PBEsol on r2SCAN geometries run on m-phase HfO₂(001) contacted on both sides by Ti₃AlC(001), model's 16 C atoms bonded to six Ti in the electrode in a stack (remark: atoms' shifts narrowly missed their lab check; one small model of the interface; the stack's own moments are left out) finished: avg. C 1s ΔBE (initial state, vs. electrode-interior avg.) = 0.00 eV, minimum initial-state C 1s binding energy minus the mean value inside the electrode = -0.07 eV, maximum initial-state C 1s core-level shift relative to the mean line inside the electrode = 0.09 eV